A (010)-oriented film of BaIr2Sn2 (thickness: approx. 12 Å, indexing: ordered cell, substitution: Si for outermost Sn) was studied in SOGGA, where its calculated band-gap energy equals 0.0 eV. Within LDA, germanium at the silicon position in CaFe2Si2 (I4/mmm) (1/10 substitution) is found to have a density of states within about 0.4 eV of the Fermi energy of 0.911 states/eV per atom, a spin polarisation in the vicinity of the Fermi level of -46.12 %, a net spin magnetisation per cell of 12.5 Bohr magnetons and a largest local spin magnetic moment μ_spin of 1.332 Bohr magnetons. Within r²SCAN, the (010) Ba3NF3 surface (P2_1/m) (film 8.0 angstroms in thickness) is found to have an average nearest-neighbor distance of 2.532 angstrom, a film thickness (nucleus to nucleus) of 6.269 angstrom and a smallest interatomic separation of 2.418 angstrom. Within GGA-PBEsol, BaCaCuAl (R3m) is found to have a density of states within about 0.4 eV of the Fermi energy of 0.924 states/eV per atom. Within LDA, Pb substituting for Ga (12-fold site) in Sc3PdGa5 (P-62m) (20% Pb) is found to have a density of states within about 0.4 eV of the Fermi energy of 0.444 states/eV per atom. Mg4GaSn (P4/mmm) was studied in r²SCAN, where its density of states within about 0.4 eV of the Fermi energy equals 0.328 states/eV per atom, its isotropic shear modulus μ (Hill approximation) equals 28.23 GPa, its E_Hill equals 70.33 GPa, its elastic stiffness coefficient c11 equals 83.20 GPa, its elastic stiffness coefficient c12 equals 23.55 GPa and its elastic stiffness coefficient c13 equals 30.14 GPa. Within HISS, the (100) Cs2NiCl5 surface (I4mm) (film 18.0 angstroms in thickness) is found to have a calculated band-gap energy of 2.1 eV. RbBa2TaO5 (Immm) was studied in MACE-MPA-0 (machine-learned potential) (remark: without LO-TO splitting), where its highest optical phonon frequency at Γ equals 625 cm^-1.